DFT results

Ag18CuN6Se5O18 in P3 by DFT (r2SCAN) → volumetric mass density 6.61 g/cm^3, decomposition energy ΔEd (compound minus competing phases) 385 meV/atom, cohesive energy 3.11 eV atom⁻¹
SrLaPt in Pnma by r²SCAN+rVV10 → V/N 29.7 Å³ per atom
LaZn3As3 in Pnma by r²SCANh → calculated band gap 0.67 eV
rock-salt VH in Fm-3m by DFT (r2SCAN) → largest local moment 0.10 Bohr magnetons, saturation magnetization 0.10 T, magnitude of the spin polarization at the Fermi level 8 %
Ag2Zn(SCN)4 in C2/c by r²SCAN+rVV10 → magnetic moment 0.00 μ_B/atom
AgAlGeSe4 in I-4 by hybrid DFT (HSE06) → calculated band gap 1.42 eV [measured: AgAlGeSe4 (phase not stated): band gap 2.02 eV]
Hf2Nb2C3 in R-3m, neutral carbon-site vacancy (V_C) by DFT (r2SCAN) → total magnetic moment change ΔM upon vacancy formation 0.00 Bohr magnetons
ZrNF in P21/m by optB86b-vdW → V/N 12.7 Å³ per atom